DFT results

formula & symmetry & case & method & remark & result \\
\hline
gas-phase dissociation AlMe(PH3) → Al(PH3) + CH3 & - & - & PBE0-D3(BJ)//ωB97X-D3(BJ) & not checked against measurements & BDE(0 K) 2.66 eV \\
gas-phase dissociation InBr3(thf)⁻ → InBr2(thf)⁻ + Br & - & thf: tetrahydrofuran & ωB97M-V//ωB97X-D3(BJ) & not checked against measurements & fragmentation energy at 0 K 2.11 eV \\
Ir(CH2CHCH2)(CO)3* + H* → Ir(CO)3* + CH3CHCH2* on IrAl(110) (Al/Ir termination) & - & - & RPBE//rev-vdW-DF2 & this method puts whole depositions too far uphill & reaction energy at infinite separation of the adsorbed species -0.54 eV \\
Si2N2O & Cmc21 & C_N-V_N complex, charge -1, spin 1/2, about C1 symmetry, nucleus: N with 3 Si at 1.70 to 1.75 Å, 1.75 Å from the atom with the most spin & HSE06 & - & smallest-magnitude principal value of the ¹⁴N hyperfine tensor 23.4 MHz; nitrogen-14 hyperfine interaction tensor eigenvalue with the middle absolute value 23.9 MHz; largest-magnitude principal component of the nitrogen-14 hyperfine interaction 30.6 MHz; core contribution to A_iso(¹⁴N) -1.56 MHz \\
amorphous Al2SiO5 & - & reaction Si-O + H2O → Si-OH + H-O of one molecule with one Si-O bond, at one 1.61 Å bond picked for a low transition state, with the attacked Si bonded to 4 O, and the leaving O to 1 Si and 1 Al at an angle of 122° to the bond & PBE0-D3(BJ) on r²SCAN+rVV10 geometries & a learned potential made the glass & calculated band gap at Γ of the host cell before the molecule is added 6.51 eV; calculated HOMO–LUMO gap of the reactant-complex cell at Γ 6.45 eV \\
reaction Rh(C2H4)2(Cp)* → Rh(cyclo[CCHCHCHCH])(C2H4)2* + H* on Rh(211) precovered with 15.7 H per nm² & - & surface cell area 1.78 nm² & r²SCAN+rVV10//rev-vdW-DF2 & the same calculation in rev-vdW-DF2 missed its lab check on clean surfaces' barriers; the clean surface was searched harder than the layer; the slab's lower magnetic state isn't used; it binds differently on the clean surface; the clean surface's value is doubtful & change in apparent activation energy relative to the clean surface, both measured from the gas phase 2.36 eV \\
bare W(110) & - & reaction [C4H3N]H* + MoCl5 → [C4H3N]MoCl4* + HCl at a full inhibitor layer of pyrrole (bound by pyrrole → C4H4N* + ½ H2; 4.7 per nm²), 1.48 nm² cell & rev-vdW-DF2//r²SCAN+rVV10 & not checked against measurements & reaction energy from the separated reactants to the adsorbed products -0.98 eV \\
MoSi2 & I4/mmm & isolated 1.36 nm thick (110) slab, 6 monolayers, 300 K, transport along [1-1-1] & RPBE on rescaled r²SCAN geometries & not checked against measurements & Sharvin conductance per unit width with EF shifted by -0.2 eV 5.97 G₀/nm; Sharvin conductance per unit width with EF shifted by -0.1 eV 5.13 G₀/nm; Sharvin conductance per unit width with EF shifted by +0.1 eV 6.10 G₀/nm; Sharvin conductance per unit width with EF shifted by +0.2 eV 6.27 G₀/nm \\